Relaxed structures from a DFT study of C on N's site at the threading screw (c-type) dislocation in AlN (P63mc)

They can include metastable forms and reference structures, such as a clean host or a free molecule. Learned potentials proposed many of the starting structures, and made any amorphous part.

The defect in the dipole's cell (Al336CN335, charge +1), relaxed in r2SCAN:
672
Lattice="17.0646 -18.8737 2.4891 20.2065 18.8737 -2.4891 0 0 9.9566" pbc="T T T"
N 26.642 11.683 -1.422
N 17.372 11.679 -1.319
N 15.823 14.341 -1.295
N 20.455 11.695 -1.2
N 23.55 11.694 -1.236
N 18.897 14.41 -1.08
Al 14.231 9.887 -1.014
N 21.999 14.405 -1.04
Al 26.668 9.883 -0.882
Al 15.802 7.222 -0.823
Al 25.111 7.194 -0.763
Al 17.35 9.885 -0.76
Al 15.792 12.544 -0.808
N 20.43 17.11 -0.776
Al 18.9 7.19 -0.651
Al 20.452 9.888 -0.654
Al 23.559 9.889 -0.696
Al 25.116 12.579 -0.676
Al 17.348 4.503 -0.561
Al 22.006 7.19 -0.632
Al 18.896 12.584 -0.611
Al 22.005 12.584 -0.569
Al 20.452 4.496 -0.478
Al 23.563 4.494 -0.544
Al 17.325 15.269 -0.484
Al 20.445 15.275 -0.373
Al 22.009 1.805 -0.237
N 34.354 1.803 -0.234
N 4.91 4.509 -0.103
Al 1.796 0.883 0.102
Al 4.893 0.884 0.096
N 7.978 4.619 0.099
Al 14.12 -0.923 0.195
Al 35.958 0.875 0.159
N 31.182 1.817 0.184
N 9.332 2.077 0.174
N 32.842 4.509 0.224
N 27.974 -2.047 0.29
Al 26.543 -0.937 0.302
Al 7.937 0.931 0.252
Al 32.839 0.854 0.335
N 9.599 7.215 0.405
Al 15.77 -3.58 0.49
Al 25.082 -3.601 0.535
Al 6.453 3.599 0.485
N 11.067 -4.502 0.598
N 11.159 4.507 0.589
N 11.159 9.907 0.552
N 29.782 -4.521 0.691
Al 11.063 1.502 0.673
N 29.733 4.514 0.658
Al 12.667 -3.527 0.821
Al 29.647 -1.344 0.833
Al 7.981 6.354 0.811
N 12.711 7.211 0.763
Al 26.61 -6.332 0.903
Al 31.341 3.608 0.943
Al 9.448 3.775 0.884
N 28.191 7.192 0.863
N 14.259 9.91 0.888
Al 28.096 -3.748 0.977
N 12.874 1.962 1.037
N 26.634 9.876 1.018
N 7.976 -4.485 1.054
N 28.209 1.819 1.06
N 26.63 4.495 1.099
N 14.284 4.556 1.095
N 15.818 7.215 1.078
N 25.087 7.186 1.136
N 17.361 9.907 1.14
N 15.805 12.619 1.088
Al 11.132 -6.283 1.176
N 31.382 -1.956 1.209
N 9.56 -1.735 1.221
Al 11.119 6.308 1.169
N 18.903 7.184 1.25
N 20.451 9.896 1.247
N 23.543 9.894 1.205
N 25.089 12.595 1.226
Al 9.573 -8.987 1.313
Al 29.736 -6.306 1.288
N 4.896 -4.475 1.348
N 17.349 4.474 1.339
Al 29.782 6.3 1.267
N 21.998 7.182 1.27
Al 12.674 9.004 1.325
N 18.903 12.611 1.288
N 21.996 12.603 1.331
Al 29.843 1.115 1.401
N 20.448 4.471 1.424
N 23.548 4.472 1.358
N 17.348 15.322 1.408
Al 8.016 -6.298 1.548
Al 9.564 -3.616 1.509
N 6.423 -1.774 1.53
N 25.101 1.768 1.538
Al 28.22 3.634 1.514
Al 28.222 8.986 1.456
Al 14.222 11.699 1.488
N 20.444 15.306 1.525
N 15.773 1.748 1.575
Al 12.705 3.683 1.558
Al 14.237 6.346 1.576
Al 26.664 6.303 1.619
Al 15.787 9.01 1.626
Al 31.294 -3.697 1.677
N 3.339 -1.768 1.677
N 34.357 -1.744 1.671
N 18.887 1.766 1.662
N 22 1.766 1.665
Al 25.105 8.983 1.708
Al 26.651 11.652 1.661
Al 17.335 6.297 1.81
Al 23.554 6.29 1.844
Al 18.892 8.99 1.8
Al 22 8.987 1.829
Al 17.336 11.695 1.759
Al 23.553 11.682 1.842
Al 15.758 14.405 1.768
Al 6.465 -3.608 1.917
Al 15.774 3.606 1.911
Al 25.11 3.604 1.927
Al 20.446 6.291 1.904
Al 20.445 11.686 1.876
N 17.307 -0.932 1.986
N 20.432 -0.926 1.974
N 23.541 -0.933 2.004
N 1.784 0.924 2.003
N 4.893 0.931 2.002
Al 18.88 14.384 1.995
Al 21.998 14.378 2.036
Al 3.353 -3.6 2.082
N 14.097 -0.977 2.115
N 7.941 0.943 2.117
N 35.932 0.928 2.055
Al 18.886 3.599 2.067
Al 21.999 3.597 2.074
Al 7.877 -0.884 2.225
N 26.589 -0.921 2.154
Al 10.666 -0.713 2.204
Al 14.14 0.946 2.183
Al 26.603 0.903 2.202
N 32.767 0.942 2.225
N 18.862 -14.378 2.34
N 18.876 -3.613 2.256
N 21.995 -3.612 2.277
Al 32.71 -0.97 2.341
Al 4.887 -0.91 2.342
Al 17.32 0.909 2.33
Al 23.547 0.907 2.338
Al 20.435 17.069 2.294
N 15.74 -14.382 2.439
N 20.433 -6.295 2.44
N 15.755 -3.62 2.386
N 25.114 -3.608 2.436
Al 1.788 -0.911 2.389
Al 35.931 -0.916 2.404
Al 20.438 0.908 2.358
N 10.973 1.003 2.435
N 6.47 3.624 2.391
N 17.312 -11.691 2.52
N 20.425 -11.679 2.489
N 18.874 -8.991 2.522
N 17.32 -6.302 2.491
N 23.553 -6.295 2.54
N 23.524 -11.639 2.609
N 15.766 -9.005 2.633
N 21.983 -8.974 2.556
N 14.2 -11.681 2.697
N 25.107 -8.978 2.741
N 14.209 -6.34 2.689
N 12.638 -3.682 2.727
Al 15.744 -1.768 2.724
Al 18.873 -1.782 2.659
Al 21.984 -1.781 2.675
Al 3.346 1.782 2.683
N 9.552 3.701 2.743
N 8.025 6.332 2.71
N 26.665 -6.285 2.804
N 28.224 -3.601 2.834
Al 25.077 -1.772 2.803
C 29.825 -0.484 2.794
Al 6.43 1.788 2.778
Al 34.389 1.754 2.826
N 31.288 3.61 2.84
Al 17.319 -15.298 2.89
Al 20.42 -15.295 2.863
N 12.645 -8.993 2.885
Al 20.433 -4.477 2.911
Al 18.878 -12.597 3.039
N 11.086 -11.678 2.997
Al 17.33 -4.479 2.964
Al 23.541 -4.478 3.002
Al 9.491 1.855 3.049
Al 4.906 4.488 2.972
Al 14.221 -15.301 3.067
Al 15.777 -12.597 3.143
Al 21.973 -12.583 3.084
Al 17.335 -9.899 3.147
Al 20.43 -9.885 3.111
Al 18.884 -7.184 3.071
Al 21.981 -7.173 3.1
N 11.084 -6.303 3.077
Al 28.185 -1.73 3.118
N 11.16 6.284 3.07
Al 23.52 -9.861 3.227
N 9.536 -8.991 3.212
Al 15.792 -7.205 3.193
N 29.782 -6.25 3.192
Al 14.244 -4.537 3.173
Al 7.976 4.527 3.23
N 29.744 6.284 3.169
N 12.712 8.982 3.224
Al 14.232 -9.889 3.327
Al 25.084 -7.178 3.285
Al 26.634 -4.472 3.299
Al 12.725 -1.957 3.312
N 29.66 0.979 3.307
Al 32.894 4.503 3.279
Al 12.68 -12.577 3.39
N 7.955 -6.33 3.449
N 9.421 -3.724 3.379
Al 31.377 1.834 3.353
N 28.162 3.61 3.409
N 28.194 8.979 3.357
N 14.264 11.689 3.385
Al 26.637 -9.869 3.48
Al 12.681 -7.199 3.475
N 12.673 3.528 3.455
N 14.252 6.278 3.47
N 26.634 6.288 3.519
Al 9.567 7.199 3.475
N 15.809 8.984 3.524
Al 11.126 -9.888 3.62
Al 28.192 -7.172 3.598
N 31.304 -3.491 3.576
N 25.089 8.98 3.609
Al 11.126 9.897 3.63
N 26.635 11.666 3.562
Al 11.1 -4.511 3.663
Al 11.076 4.501 3.686
Al 29.773 4.504 3.738
N 17.351 6.271 3.709
N 23.543 6.27 3.745
N 18.905 8.98 3.699
N 21.999 8.981 3.73
N 17.362 11.691 3.655
N 23.548 11.694 3.742
N 15.822 14.408 3.652
Al 9.567 -7.206 3.833
Al 29.712 -4.465 3.807
N 6.424 -3.576 3.826
N 10.961 -1.374 3.797
N 15.79 3.564 3.802
N 25.088 3.564 3.83
N 20.449 6.272 3.803
N 20.454 11.693 3.778
Al 12.665 7.195 3.852
Al 28.22 7.195 3.937
N 18.903 14.404 3.898
N 22.004 14.404 3.938
N 3.333 -3.571 3.982
N 18.892 3.572 3.965
N 21.993 3.57 3.972
Al 14.227 9.891 3.965
N 7.897 -0.868 4.072
N 14.133 0.866 4.098
N 26.594 0.858 4.07
Al 28.098 1.875 4.109
Al 14.202 4.49 4.149
Al 26.662 9.873 4.101
Al 15.785 12.584 4.147
Al 7.965 -4.593 4.17
Al 9.283 -2.054 4.205
N 4.871 -0.877 4.241
N 17.317 0.876 4.223
N 23.542 0.875 4.237
Al 26.649 4.525 4.185
Al 15.778 7.194 4.154
Al 25.104 7.196 4.215
Al 17.339 9.886 4.213
N 20.457 17.108 4.197
Al 31.079 -1.683 4.35
N 1.78 -0.878 4.288
N 35.938 -0.873 4.299
N 32.795 -0.845 4.255
N 20.438 0.879 4.256
Al 12.472 1.77 4.258
Al 18.888 7.188 4.324
Al 21.999 7.19 4.347
Al 20.447 9.886 4.324
Al 23.556 9.889 4.282
Al 25.116 12.58 4.302
Al 4.897 -4.502 4.426
Al 17.319 4.494 4.414
Al 23.553 4.494 4.435
Al 18.895 12.58 4.366
Al 22.005 12.583 4.409
Al 20.44 4.494 4.499
Al 17.342 15.265 4.492
N 15.811 -1.825 4.619
N 18.902 -1.811 4.558
N 22.019 -1.809 4.577
N 3.364 1.808 4.584
Al 15.715 1.803 4.595
Al 25.108 1.8 4.643
Al 20.454 15.273 4.601
Al 6.426 -1.808 4.667
N 25.157 -1.81 4.706
Al 34.355 -1.799 4.706
N 6.507 1.81 4.68
Al 18.871 1.805 4.73
Al 21.993 1.803 4.741
N 34.383 1.815 4.73
N 17.306 -15.267 4.789
N 20.421 -15.262 4.763
N 20.451 -4.497 4.812
Al 3.339 -1.807 4.76
N 18.875 -12.581 4.94
N 17.336 -4.509 4.864
N 23.578 -4.497 4.905
N 9.69 1.859 4.906
N 4.932 4.499 4.875
N 14.189 -15.275 4.961
N 15.757 -12.584 5.043
N 21.987 -12.568 4.985
N 17.328 -9.901 5.047
N 20.438 -9.883 5.012
N 18.888 -7.196 4.972
N 22.003 -7.183 5.002
N 28.371 -1.806 4.982
N 23.549 -9.867 5.126
N 15.789 -7.232 5.092
N 14.269 -4.616 5.069
N 12.914 -2.074 5.145
Al 17.354 -0.883 5.057
Al 20.452 -0.885 5.05
Al 23.568 -0.881 5.089
Al 1.806 0.883 5.08
Al 4.926 0.881 5.084
Al 35.968 0.879 5.131
N 8.054 4.518 5.12
Al 17.302 -17.096 5.197
N 14.208 -9.891 5.227
N 25.124 -7.187 5.182
N 26.714 -4.487 5.191
Al 14.31 -0.928 5.221
Al 26.755 -0.947 5.214
Al 8.122 0.926 5.182
N 31.365 1.963 5.2
N 32.878 4.559 5.178
N 12.648 -12.571 5.285
Al 18.895 -3.579 5.335
Al 32.893 0.881 5.327
Al 18.873 -14.396 5.418
N 26.673 -9.88 5.379
N 12.65 -7.21 5.378
Al 22.001 -3.579 5.353
N 9.611 7.198 5.373
Al 15.772 -14.4 5.516
N 11.093 -9.896 5.521
N 28.243 -7.188 5.495
Al 20.439 -6.276 5.518
Al 15.796 -3.596 5.452
Al 25.108 -3.582 5.523
Al 6.476 3.581 5.478
N 11.159 9.887 5.53
Al 17.333 -11.699 5.598
Al 20.427 -11.687 5.567
Al 18.885 -8.986 5.599
Al 21.98 -8.973 5.636
Al 17.343 -6.288 5.565
Al 23.543 -6.276 5.621
N 11.088 -4.504 5.563
Al 11.184 -1.497 5.648
N 11.179 4.502 5.58
N 29.74 4.504 5.647
Al 23.516 -11.665 5.695
Al 15.796 -9.007 5.713
N 9.538 -7.204 5.734
N 29.809 -4.479 5.697
N 12.707 7.193 5.749
Al 14.235 -11.685 5.773
Al 25.087 -8.977 5.818
Al 14.27 -6.349 5.782
Al 9.578 3.53 5.804
Al 8.019 6.296 5.781
N 28.189 7.201 5.838
Al 26.651 -6.276 5.871
Al 12.8 -3.77 5.855
Al 28.218 -3.495 5.9
N 14.262 9.885 5.864
Al 12.68 -8.996 5.963
N 9.372 -1.959 6.017
Al 29.791 1.495 5.979
N 28.064 1.934 5.966
Al 31.415 3.718 5.954
N 14.271 4.487 6.032
N 26.644 9.897 6
N 15.84 12.551 6.048
Al 11.127 -11.683 6.078
Al 11.13 -6.301 6.141
N 7.964 -4.552 6.075
N 26.606 4.537 6.086
N 15.813 7.19 6.05
N 25.083 7.204 6.115
N 17.368 9.879 6.113
N 12.687 1.738 6.196
Al 11.115 6.285 6.159
Al 29.781 6.312 6.243
N 18.906 7.178 6.226
N 21.999 7.182 6.248
N 20.455 9.892 6.225
N 23.546 9.901 6.183
N 25.102 12.606 6.201
Al 9.574 -8.994 6.289
Al 29.74 -6.272 6.276
N 4.897 -4.471 6.327
N 31.298 -1.677 6.327
N 17.349 4.476 6.317
N 23.548 4.469 6.337
Al 12.675 8.987 6.302
N 18.914 12.598 6.268
N 22.005 12.604 6.309
N 20.451 4.47 6.401
Al 28.227 8.997 6.436
N 17.371 15.299 6.4
Al 9.542 -3.678 6.535
N 25.117 1.744 6.547
N 15.821 1.775 6.499
Al 12.682 3.62 6.488
Al 28.176 3.688 6.52
Al 14.231 6.3 6.53
Al 14.236 11.668 6.456
N 20.462 15.303 6.501
Al 8.01 -6.341 6.55
Al 31.302 -3.588 6.591
N 34.436 -1.764 6.614
N 6.472 -1.746 6.563
N 18.902 1.769 6.632
N 22.009 1.764 6.644
Al 26.656 6.33 6.606
Al 15.788 8.987 6.598
Al 26.675 11.686 6.639
N 3.359 -1.765 6.662
Al 25.11 8.999 6.688
Al 17.358 11.656 6.736
Al 17.337 6.294 6.788
Al 23.557 6.292 6.821
Al 18.9 8.979 6.778
Al 22.006 8.988 6.807
Al 23.565 11.689 6.819
Al 15.833 14.284 6.757
Al 6.472 -3.604 6.896
Al 15.78 3.609 6.888
Al 25.111 3.599 6.907
Al 20.449 6.289 6.881
Al 20.456 11.681 6.855
N 17.352 -0.931 6.963
N 20.457 -0.927 6.952
N 23.581 -0.936 6.987
N 1.806 0.925 6.981
N 4.934 0.932 6.98
N 35.958 0.929 7.036
Al 18.891 3.6 7.04
Al 18.908 14.37 6.976
Al 22.015 14.378 7.014
N 17.301 -17.066 7.098
Al 3.36 -3.599 7.064
N 26.778 -1.012 7.13
N 14.305 -0.941 7.086
N 8.145 0.978 7.102
Al 22.001 3.596 7.051
N 18.891 -3.614 7.236
Al 8.107 -0.944 7.169
Al 11.575 0.721 7.178
Al 14.366 0.886 7.196
Al 26.665 0.882 7.168
N 32.863 0.951 7.212
N 18.872 -14.379 7.319
N 22.006 -3.616 7.253
Al 4.926 -0.908 7.324
Al 32.968 -0.904 7.321
Al 17.357 0.91 7.303
Al 20.45 0.908 7.335
Al 23.556 0.904 7.321
Al 20.468 17.064 7.28
N 15.755 -14.374 7.417
N 20.44 -6.299 7.418
N 15.778 -3.623 7.358
N 25.124 -3.628 7.418
N 11.275 -0.997 7.409
Al 1.811 -0.91 7.368
Al 35.985 -0.915 7.38
Al 30.206 -0.691 7.353
N 6.49 3.619 7.374
N 17.32 -11.689 7.498
N 20.434 -11.685 7.468
N 18.879 -8.994 7.5
N 21.991 -8.987 7.536
N 17.328 -6.305 7.466
N 23.555 -6.302 7.521
N 23.546 -11.674 7.592
N 15.772 -9 7.613
Al 18.899 -1.783 7.641
N 14.212 -11.665 7.672
N 25.108 -8.996 7.715
N 14.225 -6.328 7.682
N 12.695 -3.698 7.714
Al 15.816 -1.786 7.745
Al 22.004 -1.786 7.651
Al 25.125 -1.785 7.745
N 29.826 1.038 7.715
Al 3.37 1.782 7.657
Al 6.5 1.769 7.713
N 9.607 3.683 7.71
N 8.037 6.339 7.673
Al 20.433 -15.296 7.84
N 26.667 -6.328 7.763
N 28.241 -3.667 7.808
Al 34.434 1.781 7.821
N 31.333 3.647 7.839
Al 17.328 -15.296 7.867
N 12.647 -8.986 7.863
Al 17.343 -4.486 7.939
Al 20.442 -4.481 7.89
Al 14.235 -15.287 8.032
Al 18.883 -12.598 8.018
N 11.09 -11.671 7.98
Al 18.889 -7.187 8.049
N 11.089 -6.279 8.043
Al 23.543 -4.484 7.985
Al 12.757 -1.851 8.018
Al 4.917 4.48 7.954
Al 15.784 -12.591 8.12
Al 21.982 -12.594 8.065
Al 17.339 -9.897 8.127
Al 20.434 -9.89 8.09
Al 21.985 -7.182 8.079
N 11.163 6.303 8.061
N 29.744 6.286 8.14
Al 23.529 -9.885 8.203
N 9.54 -8.974 8.191
Al 15.801 -7.202 8.18
N 29.784 -6.3 8.174
Al 14.272 -4.522 8.2
Al 26.633 -4.533 8.238
Al 31.384 1.841 8.235
Al 8.003 4.539 8.159
N 12.713 8.988 8.202
Al 14.238 -9.879 8.307
Al 25.082 -7.199 8.255
Al 9.519 1.96 8.296
Al 32.921 4.518 8.288
N 28.196 8.981 8.335
Al 12.7 -12.548 8.37
Al 12.684 -7.19 8.448
N 7.996 -6.273 8.445
N 9.574 -3.524 8.433
Al 28.157 -1.963 8.407
N 28.194 3.567 8.412
N 12.823 3.725 8.358
N 14.291 6.331 8.431
N 14.267 11.675 8.358
Al 26.636 -9.888 8.455
N 31.438 -3.703 8.466
N 26.645 6.28 8.504
Al 9.567 7.2 8.459
N 15.821 8.997 8.5
Al 11.127 -9.879 8.601
Al 28.189 -7.197 8.579
Al 11.146 4.513 8.645
N 25.095 8.982 8.587
Al 11.122 9.885 8.609
Al 11.173 -4.495 8.66
Al 29.793 4.509 8.722
N 17.364 6.279 8.691
N 23.549 6.27 8.721
N 18.913 8.978 8.68
N 22.003 8.982 8.708
Al 9.584 -7.187 8.824
Al 29.771 -4.521 8.754
N 6.456 -3.562 8.787
N 11.282 1.375 8.777
N 15.821 3.577 8.798
N 25.098 3.563 8.802
N 20.457 6.272 8.782
Al 12.68 7.207 8.819
N 29.902 -1.35 8.923
N 18.91 3.572 8.941
Al 28.226 7.196 8.92
N 3.354 -3.571 8.962
N 14.344 0.868 9.043
N 22.003 3.57 8.95
Al 8.047 -4.485 9.128
N 8.115 -0.865 9.084
N 26.678 0.85 9.054
Al 28.271 1.811 9.122
Al 14.281 4.594 9.147
Al 9.782 -1.764 9.239
N 4.929 -0.875 9.217
N 32.933 -0.88 9.186
N 17.369 0.876 9.203
N 20.457 0.878 9.235
N 23.561 0.873 9.215
Al 12.96 2.055 9.181
Al 26.668 4.505 9.163
Al 31.54 -2.072 9.348
N 1.808 -0.88 9.267
N 35.981 -0.878 9.28
Al 4.929 -4.491 9.402
N 18.871 -1.81 9.542
N 21.984 -1.814 9.549
Al 6.534 -1.8 9.582
N 15.732 -1.81 9.647
N 25.071 -1.835 9.637
N 3.342 1.81 9.557
N 6.434 1.826 9.61
Al 15.817 1.809 9.635
Al 25.141 1.804 9.595
N 20.433 -15.262 9.74
Al 3.378 -1.806 9.732
Al 34.442 -1.822 9.733
Al 18.903 1.807 9.717
N 17.316 -15.264 9.768
N 17.31 -4.501 9.842
N 20.434 -4.498 9.791
N 14.205 -15.26 9.934
N 18.876 -12.579 9.918
N 23.55 -4.508 9.885
N 12.551 -1.859 9.875
N 15.761 -12.577 10.021
N 21.989 -12.575 9.965
N 17.321 -9.89 10.027
N 20.433 -9.884 9.99
N 18.876 -7.192 9.951
N 21.99 -7.189 9.979
Al 17.314 -0.881 10.047
Al 20.428 -0.886 10.03
N 23.541 -9.877 10.101
N 15.764 -7.202 10.077
N 26.629 -4.597 10.135
N 14.19 -4.517 10.091
Al 23.52 -0.887 10.058
Al 17.323 -17.093 10.175
N 14.206 -9.882 10.206
N 25.096 -7.219 10.156
N 12.658 -12.563 10.269
N 12.636 -7.198 10.347
Al 18.877 -3.579 10.313
Al 21.982 -3.581 10.333
Al 18.881 -14.395 10.396
N 26.667 -9.885 10.357
Al 15.783 -14.391 10.494
Al 20.429 -11.688 10.545
N 11.092 -9.89 10.499
N 28.223 -7.207 10.481
Al 17.331 -6.279 10.548
Al 20.43 -6.277 10.496
Al 17.333 -11.692 10.576
Al 18.881 -8.983 10.578
Al 21.976 -8.976 10.612
Al 23.53 -6.286 10.596
Al 23.519 -11.67 10.665
Al 15.787 -8.988 10.692
N 9.541 -7.194 10.721
Al 14.24 -11.675 10.755
Al 25.075 -8.994 10.796
Al 14.229 -6.294 10.754
Al 12.678 -8.984 10.941
Al 11.129 -11.678 11.055
N 17.289 -17.067 12.076
